Calculated properties

With r2SCAN meta-GGA, we obtain for Pd3Cu3Ga2 [Pmmm, No. 47] a volume per atom of 13.4 Å³/atom.